First-principles data

Formula  System  Method  Remark  E$_{ads}$ (negative for stable adsorption) [eV]
SiI$_{4}$ on the hydroxylated ($\bar{1}$11) facet of monoclinic-phase HfO$_{2}$ bearing both terminal (2.3 nm⁻²) and bridging (2.3 nm⁻²) OH  coverage 0.76 per nm², intact  HSE06-D3//r²SCAN+rVV10  not checked against measurements; partly dissociated, with a bond stretched by over 18%; at best metastable, as a reacted form is lower in r2SCAN+rVV10  -1.84
CF$_{3}$ on a clean silicon (100) surface, p(2×2) reconstruction with asymmetric (buckled) dimers  coverage 0.85 per nm², intact  HSE06-D3//r²SCAN+rVV10  the same calculation in r2SCAN+rVV10 missed its lab check; at best metastable, as a reacted form is lower in r2SCAN+rVV10  -2.86